Calculated properties

compound & symmetry & theory & elastic-constant Debye temperature T$_D$ [K] \\
\hline
Y$_4$Ru$_4$Ga & C2/m, #12 & DFT (r2SCAN) & 262.1 \\